Sc5Bi4Te in I4/mmm by r²SCAN -> DOS within ~0.2 eV of EF 0.302 states/eV per atom
BeFe2Si in Fm-3m by LDA -> net spin moment 0.00 Bohr magnetons per atom
K2SrSb2O7 in I4/mmm by MS2 -> mean atomic volume 14.3 Å3/atom
HfPt2S3Se3 in P3m1 by r2SCAN+D3(BJ) -> electron effective mass 0.42 m_0
Cu3Sc3SiSe8 in P-4, in the unit cell of Cu3Ga3SiSe8 by MGGAC -> calculated smallest direct gap 1.795 eV
PdAl2 in Fm-3m by LDA -> mean atomic volume 16.7 Å3/atom
Li4WO5 in I4 by r²SCAN -> mean atomic volume 8.8 Å3/atom
FePt6Au in P4/mmm by GGA-PBEsol -> mass per unit volume 19.85 g/cm3, nearest-neighbor distance averaged over all atoms 2.712 Å, unit-cell parameter a 3.899 Å, length of lattice vector c 7.831 Å, ⟨dNN⟩ (Au site, 12-fold coordination) 2.806 Å
BaAg2TlSe4 in I-42m by MS0 -> DOS within ~0.2 eV of EF 0.246 states/eV per atom
UHg2 in P6/mmm, (0001) biaxial strain, ε = +3.6% by PBEsol+SOC -> calculated bandgap energy 0.00 eV
Rb4CuAgP2 in Cm by revPBE0 (remark: doubtful: it includes the strain energy of another functional's geometry) -> total energy with respect to the C2/m configuration with 100% unlike-atom pairs 1.114 meV atom⁻¹
Ta8Cd in I4/mmm by GGA-PBEsol -> DOS within ~0.2 eV of EF 0.888 states/eV per atom
Fe3TlGe2 in P6/mmm by PET-OMat-S (machine-learned potential) (remark: not the ground state; without LO-TO splitting) -> maximum zone-center phonon frequency (no LO-TO splitting) 286 cm-1
CsNaBi3 in Fmmm by GGA-PBEsol -> mean atomic volume 40.8 Å3/atom
wolframite-type indium niobate, -0.8% [100] uniaxial strain by GGA-PBEsol (remark: doubtful) -> harmonic average of the effective mass of holes over crystal directions 1.967 m_0
HfTaAl in P63/mmc by WC -> mean atomic volume 18.0 Å3/atom